Simulation summary

Tl2HgUS4 [P2/m] by r2SCAN+rVV10 -> E$_{form}$ -0.7 eV atom⁻¹